Compound	Symmetry	Method	Remark	Energy of mixing from MgZnO2 and MgCaO2 in the Pmmn structure [meV/atom]
orthorhombic Mg2CaZnO4	Pmm2	DFT-LDA	doubtful: it includes the strain energy of another functional's geometry	31.69